Crystal; Space group; System; Functional; Remark; Result
wurtzite gallium nitride; P6_3mc, no. 186; S–vacancy complex (S_N–V_N), charge 0, atom: S with 4 Ga at 2.26 to 2.40 Å, part of the defect; r2SCAN ΔSCF; such values missed their lab check, which had only other elements; "core-level S 2p binding-energy shift (relative to S on N's site at charge +1) -0.48 eV; initial-state part of the S 2p shift (relative to S on N's site at charge +1) -0.36 eV; final-state (screening) part of the S 2p shift (relative to S on N's site at charge +1) -0.12 eV"
alpha-quartz SiO2; P3221; S on O's site next to interstitial O, charge -2, atom: S with 1 Si at 1.97 Å, part of the defect; r2SCAN ΔSCF; such values missed their lab check, which had only other elements; "core-level S 2p binding-energy shift (relative to S on O's site at charge 0) -4.05 eV; initial-state part of the S 2p shift (relative to S on O's site at charge 0) -3.88 eV; final-state (screening) part of the S 2p shift (relative to S on O's site at charge 0) -0.17 eV"